Formula, Symmetry, System, Theory, Remark, Result
PtNiAl3, No. 156, -, LDA (VWN), -, density of states within about 0.2 eV of the Fermi level 0.207 states/eV per atom
LaPb3, No. 221, at 8 gigapascals, r2SCAN+D3(BJ), -, density of states within about 0.2 eV of the Fermi level 0.584 states/eV per atom
Au5Sn, No. 155, -, GGA-PBEsol, -, "density of states within about 0.2 eV of the Fermi level 0.275 states/eV per atom; Drude plasma energy (mean over directions) 6.338 eV; Drude plasma energy (in the basal plane) 6.607 eV; Drude plasma energy (along c) 5.763 eV; resistivity times mean free path, ρλ (mean over directions) 12.16 10⁻¹⁶ Ω m²; resistivity times mean free path, ρλ (in the basal plane) 11.00 10⁻¹⁶ Ω m²"
D022 TaAl3, -, -, GGA-PBE, -, density of states within about 0.2 eV of the Fermi level 0.165 states/eV per atom; mean Fermi velocity 3.479 10⁵ m/s
B2 ScAg, Pm-3m, -, rSCAN, -, density of states within about 0.2 eV of the Fermi level 0.719 states/eV per atom; mean Fermi velocity 5.167 10⁵ m/s
θ-TaN, No. 187, "+4.5% strain along the [0001] axis, no transverse cell relaxation", r2SCAN+SOC, -, "density of states within about 0.2 eV of the Fermi level 0.019 states/eV per atom; energy relative to the unstrained cell 53.84 meV/atom; uniaxial stress, positive in tension 34.12 GPa"
Nb4Si2CN, No. 164, -, GGA-PBEsol, -, density of states within about 0.2 eV of the Fermi level 0.404 states/eV per atom; shear modulus (Hill average) 104.2 GPa; Young's modulus (Hill average) 270.4 GPa; elastic constant C11 305.6 GPa; elastic constant C12 156.9 GPa; elastic constant C13 190.8 GPa
HfTiB2, P4/mmm, on the lattice of HfTiC2, r²SCAN, -, "density of states within about 0.2 eV of the Fermi level 0.482 states/eV per atom; mean Fermi velocity 7.061 10⁵ m/s; Drude plasma energy (mean over directions) 7.647 eV; Drude plasma energy (in the basal plane) 7.589 eV; Drude plasma energy (along c) 7.761 eV; resistivity times mean free path, ρλ (mean over directions) 6.191 10⁻¹⁶ Ω m²"
ordered W0.5Mo2.5Pt, No. 115, -, r2SCAN+rVV10, -, density of states within about 0.2 eV of the Fermi level 0.891 states/eV per atom
TaWN, No. 156, -, r²SCAN, -, density of states within about 0.2 eV of the Fermi level 0.576 states/eV per atom; mean Fermi velocity 6.278 10⁵ m/s; shear modulus (Hill average) 45.86 GPa; Young's modulus (Hill average) 131.3 GPa; elastic constant C11 412.6 GPa; elastic constant C12 220.6 GPa
ordered W0.5Mo0.5GeSi, No. 123, -, r²SCAN, -, density of states within about 0.2 eV of the Fermi level 0.099 states/eV per atom; shear modulus (Hill average) 177.2 GPa; Young's modulus (Hill average) 412.0 GPa; elastic constant C11 393.0 GPa; elastic constant C12 110.9 GPa; elastic constant C13 89.60 GPa
RhTa3, Pm-3m, -, GGA-PBEsol, -, density of states within about 0.2 eV of the Fermi level 1.117 states/eV per atom; mean Fermi velocity 3.827 10⁵ m/s
TiWMoAl, No. 216, -, r²SCAN, -, density of states within about 0.2 eV of the Fermi level 0.985 states/eV per atom; mean Fermi velocity 2.592 10⁵ m/s; shear modulus (Hill average) 47.63 GPa; Young's modulus (Hill average) 132.6 GPa; elastic constant C11 220.2 GPa; elastic constant C12 195.3 GPa
HfTiCN, No. 156, -, GGA-PBEsol, -, density of states within about 0.2 eV of the Fermi level 0.398 states/eV per atom; mean Fermi velocity 4.075 10⁵ m/s; shear modulus (Hill average) 153.8 GPa; Young's modulus (Hill average) 384.9 GPa; elastic constant C11 496.9 GPa; elastic constant C12 151.4 GPa
CdO, No. 225, biaxially strained by -1.5% in the (111) plane, PBE+D3(BJ), doubtful, density of states within about 0.2 eV of the Fermi level 0.043 states/eV per atom
L11 PtCu, -, biaxially strained by +1% in the (0001) plane, GGA-PBEsol, doubtful, density of states within about 0.2 eV of the Fermi level 0.445 states/eV per atom